* hafnium zirconium germanide (Hf3ZrGe2) (Fmm2): DFT (r2SCAN) DOS at E_F 0.42 per eV per atom